1. ordered Hf0.75Ti0.25V2 (Cm): DFT-r2SCAN hafnium 5d occupation number per atom 3.1, occupied Hf 5d band center relative to the Fermi level -1.33 eV, titanium 3d occupation number per atom 2.8, occupied Ti 3d band center relative to the Fermi level -1.00 eV, vanadium 3d occupation number per atom 4.0, occupied V 3d band center relative to the Fermi level -1.20 eV